First-principles data

Calculations on Nb5Ga in P2/m (uniaxially strained by +1.5% along [100]) with HSE06 yield a mean atomic volume of 17 Å^3/atom.